Computed values

1. orthorhombic AgS3ScSr (Cmcm): hybrid DFT (HSE06) transverse acoustic velocity v_T in polycrystalline form 2.430 km s⁻¹, Debye temperature Θ_D from the average sound velocity 291.1 K
2. tetragonal Al3CoCr2 (P4/mmm): DFT-PBEsol (remark: not the ground state) transverse acoustic velocity v_T in polycrystalline form 3.893 km s⁻¹, Debye temperature Θ_D from the average sound velocity 551.7 K
3. Sc2AlGaN4 (C2/m): HISS transverse acoustic velocity v_T in polycrystalline form 5.426 km s⁻¹, Debye temperature Θ_D from the average sound velocity 835.1 K
4. tetragonal Au2PtRh5Zn4 (I4/mmm): PET-OMAD-S (machine-learned potential) transverse acoustic velocity v_T in polycrystalline form 2.123 km s⁻¹, Debye temperature Θ_D from the average sound velocity 295.5 K
5. monoclinic HgI4In2Sn (C2/m): DFT-PBEsol transverse acoustic velocity v_T in polycrystalline form 1.079 km s⁻¹, Debye temperature Θ_D from the average sound velocity 110.0 K
6. YSc2GaN4 (Pmmm): DFT-PBEsol transverse acoustic velocity v_T in polycrystalline form 4.610 km s⁻¹, Debye temperature Θ_D from the average sound velocity 673.9 K
7. orthorhombic Mg2S3SeSr2 (Pmm2): DFT-PBEsol transverse acoustic velocity v_T in polycrystalline form 2.773 km s⁻¹, Debye temperature Θ_D from the average sound velocity 321.6 K
8. monoclinic B2PbS2Se2 (C2): DFT-PBEsol transverse acoustic velocity v_T in polycrystalline form 2.202 km s⁻¹, Debye temperature Θ_D from the average sound velocity 268.4 K
9. triclinic La2NaOS5Ta (P1): DFT-PBEsol transverse acoustic velocity v_T in polycrystalline form 2.058 km s⁻¹, Debye temperature Θ_D from the average sound velocity 245.5 K
10. KCaI2Br (Cmcm): PET-OMat-S+D3(BJ) (machine-learned potential) transverse acoustic velocity v_T in polycrystalline form 1.587 km s⁻¹, Debye temperature Θ_D from the average sound velocity 158.8 K
11. monoclinic Ag2GaGeInO6 (C2): B3LYP transverse acoustic velocity v_T in polycrystalline form 2.440 km s⁻¹, Debye temperature Θ_D from the average sound velocity 337.4 K
12. monoclinic BiCa3In6Sb2 (C2/m): PET-OMat-S (machine-learned potential) transverse acoustic velocity v_T in polycrystalline form 1.482 km s⁻¹, Debye temperature Θ_D from the average sound velocity 162.9 K
13. orthorhombic Ba2Cu3O5 (Cmmm): DFT-PBEsol transverse acoustic velocity v_T in polycrystalline form 2.756 km s⁻¹, Debye temperature Θ_D from the average sound velocity 375.0 K
14. tetragonal NbNi8 (I4/mmm): DFT-PBEsol transverse acoustic velocity v_T in polycrystalline form 3.159 km s⁻¹, Debye temperature Θ_D from the average sound velocity 473.2 K
15. monoclinic Nb2NiPt3 (C2): DFT (r2SCAN) transverse acoustic velocity v_T in polycrystalline form 2.567 km s⁻¹, Debye temperature Θ_D from the average sound velocity 346.0 K
16. monoclinic In3SbTe6Y2 (Cm): PET-OMAD-S (machine-learned potential) transverse acoustic velocity v_T in polycrystalline form 1.672 km s⁻¹, Debye temperature Θ_D from the average sound velocity 173.1 K
17. orthorhombic potassium tantalate (Cmmm): DFT-PBEsol transverse acoustic velocity v_T in polycrystalline form 3.093 km s⁻¹, Debye temperature Θ_D from the average sound velocity 433.8 K; vs observed: KTaO3 (cubic perovskite, Pm-3m): Debye temperature 594 K (from elastic constants, low-temperature limit)
18. orthorhombic InNbRbTe4Tl (I222): DFT-PBEsol transverse acoustic velocity v_T in polycrystalline form 0.957 km s⁻¹, Debye temperature Θ_D from the average sound velocity 97.47 K
19. orthorhombic HfOTiZr (Immm): MACE-MPA-0 (machine-learned potential) transverse acoustic velocity v_T in polycrystalline form 2.329 km s⁻¹, Debye temperature Θ_D from the average sound velocity 307.6 K
20. triclinic AlGaIn2S4 (P1): DFT-PBEsol transverse acoustic velocity v_T in polycrystalline form 1.902 km s⁻¹, Debye temperature Θ_D from the average sound velocity 218.8 K
21. monoclinic CaLa2Pt8Sr (C2/m): SevenNet-0 (machine-learned potential) (remark: doubtful: it relaxed to a cell whose proportions differ from the given one's by over 8%) transverse acoustic velocity v_T in polycrystalline form 1.273 km s⁻¹, Debye temperature Θ_D from the average sound velocity 150.6 K
22. tetragonal CoInPt2 (P4/mmm): hybrid DFT (HSE06) transverse acoustic velocity v_T in polycrystalline form 2.042 km s⁻¹, Debye temperature Θ_D from the average sound velocity 272.9 K
23. CoPd3Ni4 (P4/mmm): DFT-PBEsol transverse acoustic velocity v_T in polycrystalline form 2.900 km s⁻¹, Debye temperature Θ_D from the average sound velocity 421.3 K
24. cubic In4Ni3Pd (Im-3m): PET-OMAD-S (machine-learned potential) transverse acoustic velocity v_T in polycrystalline form 1.933 km s⁻¹, Debye temperature Θ_D from the average sound velocity 259.7 K